crystal & space group & theory & remark & formation energy referenced to the P42/mnm phases of Li$_2$O and Na$_2$O [meV/atom] \\
\hline
orthorhombic ordered Na$_{0.25}$Li$_{1.75}$O & Imm2, No. 44 & DFT (LDA) & doubtful: it includes the strain energy of another functional's geometry & 24.79 \\